Computed values

Q: What does r2SCAN+U give for monoclinic CeCl3F3Mn (Cc)?
A: The volume is 22.5 Å³/atom.

Q: What does r2SCAN meta-GGA give for tetragonal Ba3Mo2Nb2O12 (I41/amd)?
A: The volume is 13.7 Å³/atom.

Task: estimate the r2SCAN meta-GGA result for orthorhombic AlHfMg (Pmmn).
Answer: volume 20.1 Å³/atom

Task: estimate the r2SCAN meta-GGA result for LiTi4V3N8 (R-3m).
Answer: volume 9.1 Å³/atom

Task: estimate the r2SCAN meta-GGA result for triclinic Cu3O6Y (P-1).
Answer: volume 11.3 Å³/atom

Task: estimate the r2SCAN meta-GGA result for Hf2Ti6MnB18 (R-3m).
Answer: volume 8.8 Å³/atom

Q: What does r2SCAN+U give for InTi2RuO5 (P21/c)?
A: The volume is 11.9 Å³/atom.

Q: What does r2SCAN+rVV10 give for monoclinic As2Mn3 (C2/m)?
A: The volume is 16.4 Å³/atom.